First-principles data

La3Ga3Cr2O12 (space group Ia-3d) was studied in r²SCAN+U, where its total magnetic moment per atom equals 0.00 Bohr magnetons per atom. tetragonal Ba2CaMoO6 (space group I4/m, no. 87) was studied in r²SCAN+U, where its total magnetic moment per atom equals 0.00 Bohr magnetons per atom. Within r²SCAN+U, orthorhombic CsTlCu2O2 (space group Pmmn, no. 59) is found to have a total magnetic moment per atom of 0.00 Bohr magnetons per atom. orthorhombic Lu3SnSe2 (space group Immm, no. 71) was studied in DFT-r2SCAN, where its total magnetic moment per atom equals 0.00 Bohr magnetons per atom. Within B3LYP, orthorhombic Ti3SnO8 (space group Immm, no. 71) is found to have a total magnetic moment per atom of 0.00 Bohr magnetons per atom. Within DFT-r2SCAN, tetragonal Li4Zn3Al (space group P-4m2, no. 115) is found to have a total magnetic moment per atom of 0.00 Bohr magnetons per atom. orthorhombic TiNbB2 (space group Amm2, no. 38) was studied in DFT-r2SCAN, where its total magnetic moment per atom equals 0.00 Bohr magnetons per atom. Within r²SCAN+rVV10, orthorhombic PbP2S6 (space group Fdd2, no. 43) is found to have a total magnetic moment per atom of 0.00 Bohr magnetons per atom.